Simulation summary

Crystal	Space group	Functional	Remark	Result
Nb2Ir2GaSb	I-42d, #122	r2SCAN	signs depend on the cell's orientation	piezoelectric strain coefficient (d14) 5.9 pC/N; piezoelectric strain coefficient (d36) 6.1 pC/N
ordered CdGe0.5Si0.5As2	I-4, #82	r2SCAN+rVV10 and r2SCAN	signs depend on the cell's orientation	piezoelectric strain coefficient (d14) 3.3 pC/N; piezoelectric strain coefficient (d15) 0.4 pC/N; piezoelectric strain coefficient (d31) -0.4 pC/N; piezoelectric strain coefficient (d36) -2.3 pC/N
BaSrCaSeO6	F-43m, #216	r2SCAN	signs depend on the cell's orientation	piezoelectric strain coefficient (d14) -14.3 pC/N
Ag3(SO4)F	P-43m, #215	r2SCAN	signs depend on the cell's orientation	piezoelectric strain coefficient (d14) 56.5 pC/N
NiAsF	P2_1, #4	r2SCAN and PBEsol+U	signs depend on the cell's orientation	piezoelectric strain coefficient (d34) 0.1 pC/N; piezoelectric strain coefficient (d36) 0.0 pC/N
NiCoV4O12	P1, #1	r2SCAN+U and HSE06	signs depend on the cell's orientation	piezoelectric strain coefficient (d11) 0.3 pC/N; piezoelectric strain coefficient (d12) 0.1 pC/N; piezoelectric strain coefficient (d13) -0.1 pC/N; piezoelectric strain coefficient (d14) 0.1 pC/N; piezoelectric strain coefficient (d15) 1.0 pC/N; piezoelectric strain coefficient (d16) -0.5 pC/N
TaV2O6	P1	r2SCAN+U and HSE06	signs depend on the cell's orientation	piezoelectric strain coefficient (d21) 2.7 pC/N; piezoelectric strain coefficient (d22) -2.7 pC/N; piezoelectric strain coefficient (d23) -2.8 pC/N; piezoelectric strain coefficient (d24) -1.9 pC/N; piezoelectric strain coefficient (d25) 1.8 pC/N; piezoelectric strain coefficient (d26) -8.1 pC/N
LaInGeS4	P2_1, #4	r2SCAN+rVV10 and r2SCAN	signs depend on the cell's orientation	piezoelectric strain coefficient (d14) -2.9 pC/N; piezoelectric strain coefficient (d16) 15.1 pC/N; piezoelectric strain coefficient (d21) -4.4 pC/N; piezoelectric strain coefficient (d22) -1.9 pC/N; piezoelectric strain coefficient (d23) 9.7 pC/N; piezoelectric strain coefficient (d25) -6.7 pC/N
ordered GaSb0.25As0.75	P-43m, #215	r2SCAN+rVV10 and r2SCAN	signs depend on the cell's orientation	piezoelectric strain coefficient (d14) 4.4 pC/N
CuMg2InS4	I-42m, #121	r2SCAN	signs depend on the cell's orientation	piezoelectric strain coefficient (d14) 7.5 pC/N; piezoelectric strain coefficient (d36) 8.8 pC/N
Ca5NbN5	Cm	r2SCAN	signs depend on the cell's orientation	piezoelectric strain coefficient (d31) -1.0 pC/N; piezoelectric strain coefficient (d32) 1.7 pC/N; piezoelectric strain coefficient (d33) -0.8 pC/N; piezoelectric strain coefficient (d35) 6.7 pC/N
Sn4OF6	P2_12_12_1, #19	r2SCAN	signs depend on the cell's orientation	piezoelectric strain coefficient (d14) -10.9 pC/N; piezoelectric strain coefficient (d25) -3.3 pC/N; piezoelectric strain coefficient (d36) -22.1 pC/N